First-principles data

Task: estimate the DFT (PBEsol) result for perovskite SrTiO3 with 1 In for Ti and 1 Ta for Ti in 8 formula units (lowest arrangement found, stress-free, space group P1, pseudocubic axes a ≤ b ≤ c) (remark: not checked against measurements; functionals give different space groups; omits the quantum motion that keeps real SrTiO3 non-polar; includes local shifts around the defects).
Answer: average Ti polar off-centering along a 0.031 Å, polar displacement parallel to b averaged over titanium sites 0.038 Å and site-averaged Ti polar displacement δ_c 0.110 Å

Q: What does DFT (PBEsol) give for Mg-doped anatase TiO2 with 1 Mg on the Ti sublattice and 2 H at interstitial sites per 8 f.u. (energetically preferred among sampled configurations, mechanically free, P1 structure, axes a ≤ b of the anatase parent cell) (remark: not checked against measurements; includes local shifts around the defects)?
A: The average Ti polar off-centering along a is 0.006 Å, the polar displacement parallel to b averaged over titanium sites is 0.031 Å, the site-averaged Ti polar displacement δ_c is 0.002 Å and the polarization estimated from nominal ionic charges is 3.3 μC/cm².